DFT results

When a single Ag adatom on F-terminated Si(111) (one F per surface Si atom) is calculated with DFT (PBEsol) (remark: the same calculation in r2SCAN+rVV10 missed its lab check on metal adatoms; an idealized termination), the adsorption energy relative to the free atom (negative = bound) is -0.860 eV.

We ran rev-vdW-DF2 on one H adatom on a single-layer h-BN sheet (remark: not checked against measurements) and found that its adsorption energy relative to the free atom (negative = bound) is -0.154 eV.

We ran RPBE on a single Os adatom on Pt(111) (remark: the same calculation in r2SCAN+rVV10 missed its lab check on metal adatoms) and found that its adsorption energy relative to the free atom (negative = bound) is -4.720 eV.

We ran rev-vdW-DF2 on an adsorbed Mg monomer on ML 1T-SnS2 (remark: the same calculation in r2SCAN+rVV10 missed its lab check on metal adatoms) and found that its adsorption energy relative to the free atom (negative = bound) is -2.220 eV.

When a single O adatom on bare β-Mo2N(001) is calculated with r2SCAN+rVV10 (remark: not checked against measurements; the slab's magnetism may be an artefact), the adsorption energy relative to the free atom (negative = bound) is -6.150 eV.

When a Ta adatom on Zn(0001) is calculated with r2SCAN+rVV10 (remark: this method missed its lab check on metal adatoms), the adsorption energy relative to the free atom (negative = bound) is -3.907 eV.

When an adsorbed Ir monomer on ML 1T-HfSe2 is calculated with rev-vdW-DF2 (remark: the same calculation in r2SCAN+rVV10 missed its lab check on metal adatoms), the adsorption energy relative to the free atom (negative = bound) is -5.416 eV.

We ran rev-vdW-DF2 on a single Zn adatom on monolayer MoTe2 (remark: the same calculation in r2SCAN+rVV10 missed its lab check on metal adatoms) and found that its adsorption energy relative to the free atom (negative = bound) is -0.159 eV.

We ran rev-vdW-DF2 on a lone Co adatom on biaxially stretched graphene (1.5% tensile strain) (remark: the same calculation in r2SCAN+rVV10 missed its lab check on metal adatoms; functionals disagree on its spin) and found that its adsorption energy relative to the free atom (negative = bound) is -1.329 eV.

We ran RPBE on V/Ru(0001) (single adatom, 1 ML H in fcc hollows) (remark: the same calculation in r2SCAN+rVV10 missed its lab check on metal adatoms) and found that its adsorption energy relative to the free atom (negative = bound) is -3.684 eV.

We ran r2SCAN+rVV10 on a single N adatom on clean RuO2(110) (remark: not checked against measurements; the adatom is metastable, as it's lower once it enters or rearranges the surface; the slab's magnetism may be an artefact) and found that its adsorption energy relative to the free atom (negative = bound) is -3.700 eV.

When a single Ga adatom on clean GaAs(110) is calculated with DFT (PBEsol) (remark: the same calculation in r2SCAN+rVV10 missed its lab check on metal adatoms), the adsorption energy relative to the free atom (negative = bound) is -2.188 eV.

When one Zr adatom on a θ-TaN(0001) slab whose next N layer is wholly NH is calculated with rev-vdW-DF2 (remark: the same calculation in r2SCAN+rVV10 missed its lab check on metal adatoms; it has partly or wholly broken a bond of the surface; an idealized termination), the adsorption energy relative to the free atom (negative = bound) is -7.615 eV.

We ran r2SCAN+rVV10 on a single Co adatom on Al(111) with Ir in a quarter of its top layer (remark: this method missed its lab check on metal adatoms; a lower site may have been missed; the adatom is metastable, as it's lower once it enters or rearranges the surface; the added element's arrangement is assumed) and found that its adsorption energy relative to the free atom (negative = bound) is -2.911 eV.

When F adatom on bare WC(0001), W-terminated is calculated with RPBE (remark: not checked against measurements), the adsorption energy relative to the free atom (negative = bound) is -4.616 eV.

When a Sb adatom on Re(0001) is calculated with r2SCAN+rVV10 (remark: not checked against measurements), the adsorption energy relative to the free atom (negative = bound) is -4.281 eV.

We ran DFT (PBEsol) on a single titanium adatom on Ti(0001) under a 1.5% biaxial tensile strain (remark: the same calculation in r2SCAN+rVV10 missed its lab check on metal adatoms) and found that its adsorption energy relative to the free atom (negative = bound) is -5.002 eV.

We ran r2SCAN+rVV10 on a single Ir adatom on Mo(100) (remark: this method missed its lab check on metal adatoms; the slab's magnetism may be an artefact) and found that its adsorption energy relative to the free atom (negative = bound) is -7.807 eV.

We ran rev-vdW-DF2 on a single F adatom on clean InAs(110) (remark: not checked against measurements) and found that its adsorption energy relative to the free atom (negative = bound) is -3.618 eV.

When a H adatom on Ir(100) is calculated with DFT (PBEsol) (remark: not checked against measurements), the adsorption energy relative to the free atom (negative = bound) is -3.148 eV.

We ran r2SCAN+rVV10 on a Sn adatom on Ag(100) (remark: this method missed its lab check on metal adatoms) and found that its adsorption energy relative to the free atom (negative = bound) is -3.513 eV.

When a single Zr adatom on NH-covered TiN(111) (θ_NH = 1 ML, occupying the next N layer's sites) is calculated with rev-vdW-DF2 (remark: the same calculation in r2SCAN+rVV10 missed its lab check on metal adatoms; the adatom is metastable, as it's lower once it enters or rearranges the surface; it has partly or wholly broken a bond of the surface; an idealized termination), the adsorption energy relative to the free atom (negative = bound) is -7.219 eV.

We ran r2SCAN+rVV10 on an isolated Cu adatom on Rh(111) covered with 0.25 ML of O (remark: this method missed its lab check on metal adatoms; the program warned about an electronic state; the slab's magnetism may be an artefact; the added element's arrangement is assumed) and found that its adsorption energy relative to the free atom (negative = bound) is -3.188 eV.

We ran DFT (PBEsol) on a single Sn adatom on fully H-passivated 4H-SiC(0001), one H on every outermost Si atom (remark: the same calculation in r2SCAN+rVV10 missed its lab check on metal adatoms) and found that its adsorption energy relative to the free atom (negative = bound) is -0.515 eV.